| formula | symmetry | functional | result | expt. |
|---|---|---|---|---|
| Cs2TeBrClF4 | P-1 | r²SCAN | computed smallest direct band-gap energy E_g,dir 3.48 eV | - |
| Al4N5H3 | P3 | HSE | computed smallest direct band-gap energy E_g,dir 5.05 eV | - |
| CaSrNaSiO4F | Ima2 | HSE | computed smallest direct band-gap energy E_g,dir 7.00 eV | - |
| HfMgY2S6 | P21/c | r²SCAN | computed smallest direct band-gap energy E_g,dir 2.58 eV | - |
| As4S6 | Fd-3m | HSE | computed smallest direct band-gap energy E_g,dir 2.97 eV | As4S6 (phase not stated): smallest direct gap = 2.9 eV (single crystal, 10 K, strong direct-transition edge, optical absorption) |
| CsSeS3 | P1 | r²SCAN+rVV10 | computed smallest direct band-gap energy E_g,dir 1.63 eV | - |
| Al3LiNaSbTe4 | Imm2 | HSE | computed smallest direct band-gap energy E_g,dir 1.85 eV; computed band-gap energy (incl. SOC) 1.68 eV | - |
| Al2Ge5O13 | P-1 | HSE | computed smallest direct band-gap energy E_g,dir 4.83 eV | - |
| ScOI | P63/m | HSE | computed smallest direct band-gap energy E_g,dir 3.70 eV; mass per unit volume 3.63 g/cm3 | - |
| Hf2MgO5 | Cmcm | HSE | computed smallest direct band-gap energy E_g,dir 6.44 eV; mass per unit volume 7.22 g/cm3; energy relative to competing phases 25 meV per atom | - |
| BiLuO4 | Pbcm | HSE06+D3 | computed smallest direct band-gap energy E_g,dir 2.42 eV; mass per unit volume 10.10 g/cm3 | - |
| AuLa2Rb3S4 | P2/m | HSE | computed smallest direct band-gap energy E_g,dir 1.30 eV; computed band-gap energy (incl. SOC) 1.28 eV | - |
| Cu2CdSnTe2Se2 | Fmm2 | HSE | computed smallest direct band-gap energy E_g,dir 0.49 eV | - |
| IrGa6Cs3S12 | R3 | r²SCAN | computed smallest direct band-gap energy E_g,dir 2.47 eV | - |
| BaK2GeTe4 | P-421c | HSE | computed smallest direct band-gap energy E_g,dir 1.40 eV; computed band-gap energy (incl. SOC) 1.29 eV | - |
| Si2O3Cl2 | C2 | r²SCAN+rVV10 | computed smallest direct band-gap energy E_g,dir 6.25 eV | - |
| NaBa3GaAs2Te2 | P21/c | HSE | computed smallest direct band-gap energy E_g,dir 1.63 eV; computed band-gap energy (incl. SOC) 1.48 eV | - |
| In2O3 | Pnma | r²SCAN | computed smallest direct band-gap energy E_g,dir 1.29 eV; computed band-gap energy (incl. SOC) 1.29 eV | In2O3 (bixbyite): optical gap = 3.7 eV (onset of strong direct absorption, not the fundamental gap, optical absorption); In2O3 (cubic, Ia-3): band gap = 2.8 eV |
| AlZrCN | P3m1 | HSE | computed smallest direct band-gap energy E_g,dir 2.79 eV; computed band-gap energy (incl. SOC) 1.51 eV | - |
| α-AlLiO2 | R-3m | GGA-PBEsol | computed smallest direct band-gap energy E_g,dir 6.49 eV | - |
| FeBaO4 | Pnma | HSE | computed smallest direct band-gap energy E_g,dir 3.43 eV; mass per unit volume 4.62 g/cm3; energy relative to competing phases 182 meV per atom | - |
| BiLu3S6 | C2/m | HSE | computed smallest direct band-gap energy E_g,dir 2.54 eV | - |
| Mg24PN15 | C2 | r²SCANh | computed smallest direct band-gap energy E_g,dir 2.39 eV; mass per unit volume 2.70 g/cm3 | - |
| InTaF6 | R-3 | HSE | computed smallest direct band-gap energy E_g,dir 4.92 eV | - |
| Sn2Ge2ClF7 | C2 | r²SCAN+rVV10 | computed smallest direct band-gap energy E_g,dir 4.16 eV | - |
| Ti16Ge8O47Te | P1 | HSE | computed smallest direct band-gap energy E_g,dir 3.72 eV; computed band-gap energy (incl. SOC) 3.70 eV; mass per unit volume 2.65 g/cm3; energy relative to competing phases 65 meV per atom | - |
| Ag2Al2TeS3 | C2 | r²SCANh | computed smallest direct band-gap energy E_g,dir 2.73 eV; computed band-gap energy (incl. SOC) 2.63 eV; mass per unit volume 4.40 g/cm3; energy relative to competing phases 41 meV per atom | - |
| 2H-ZnSe | - | HSE | computed smallest direct band-gap energy E_g,dir 2.51 eV; computed band-gap energy (incl. SOC) 2.37 eV | band gap = 2.8 eV (wurtzite), band gap = 2.83 eV (wurtzite) |
| HgCaO2 | R-3m | HSE | computed smallest direct band-gap energy E_g,dir 4.25 eV; computed band-gap energy (incl. SOC) 3.74 eV | - |
| Y3AsS3 | Pm-3m | HSE | computed smallest direct band-gap energy E_g,dir 1.05 eV; computed band-gap energy (incl. SOC) 0.98 eV | - |
| Ta2SiTe4 | P21/c | HSE | computed smallest direct band-gap energy E_g,dir 0.68 eV; computed band-gap energy (incl. SOC) 0.20 eV | - |
| TiCu2RaS4 | Ama2 | HSE | computed smallest direct band-gap energy E_g,dir 2.51 eV; computed band-gap energy (incl. SOC) 2.45 eV | - |